Simulation summary

Q: What does r2SCAN give for LaScPd$_{5}$Si$_{2}$ (P4/mmm, No. 123)?
A: The heat of formation is -0.8 eV atom⁻¹.

Q: What does r2SCAN give for Mg$_{4}$IrAu$_{3}$ (P4/mmm, No. 123)?
A: The heat of formation is -0.6 eV atom⁻¹.